Simulation summary

| Crystal | Space group | System | Theory | Remark | Result | observed |
|---|---|---|---|---|---|---|
| Rb2CdSnCl6 | R-3 | (10-10) surface, 6.6 Å film | HSE | - | theoretical direct band gap 3.623 eV | - |
| tetragonal CoPdP | P4/nmm | Rh replacing Co, on 1 of 8 sublattice sites | r²SCAN | - | ΔE_sub -0.2 eV | - |
| Hf4ZrS6Se4 | P3m1 | neutral Zr-on-Hf antisite (site 2 of 4), 45-atom cell | HSE06+D3(BJ) | - | theoretical max. energy gap near EF 1.256 eV; theoretical E_LUMO − E_HOMO 1.256 eV | - |
| (101̄0) hexagonal TiRuP surface | P6̄2m | 10.7 Å slab | r²SCAN | - | theoretical band gap 0.0 eV | bulk TiRuP (C22 (Fe2P type), P-62m): band gap 0 eV (a metal, no gap) |
| CeFe2P2 | I4/mmm | Li substituting for Ce, 1 in 5 | r2SCAN+SOC | - | electronic density of states near the Fermi level (within about 0.4 eV) 1.032 states/eV per atom | - |
| triclinic Mg₈Rh₂Au | P1̄ | neutral H interstitial defect, 33-atom supercell | GGA-PBEsol | - | electronic density of states near the Fermi level (within about 0.4 eV) 0.341 states/eV per atom | - |
| (010) orthorhombic URuB₄ surface | Cmmm | 9.3 Å slab | HSE | doubtful: it includes the strain energy of another functional's geometry | specific surface energy 3.1 J m⁻² | - |
| (101̄1) rhombohedral IrCo surface | R3̄m | 9.1 Å slab | HSE | doubtful: it includes the strain energy of another functional's geometry | specific surface energy 2.0 J m⁻² | - |
| Mg₂ScSn₃ | - | (100) surface slab, approximately 9 Å in thickness, {110}-oriented with respect to the parent tetragonal axes | GGA-PBEsol | - | lattice constant a 4.190 Å; unit cell dimension b 14.35 Å; mean nearest-neighbor separation 3.063 Å; z_max − z_min of the atomic positions 7.024 Å | - |
| rhombohedral ZrTaCoNi₃ | R3m | - | RPA@PBEsol | doubtful: it includes the strain energy of another functional's geometry | formation energy from the elements -0.3 eV per atom | - |
| Cd3SbClI2 | Pm | Se substituting for I (2-fold site), 1 in 8 | r2SCAN+D4 | doubtful: it includes the strain energy of another functional's geometry | ΔE_sub 1.3 eV | - |
| trigonal Zr₈Ge₂C₃N₃ | P3̄m1 | neutral antisite C on the N sublattice (site 1 of 2), 48-atom supercell | HSE | - | electronic density of states near the Fermi level (within about 0.4 eV) 0.241 states/eV per atom | - |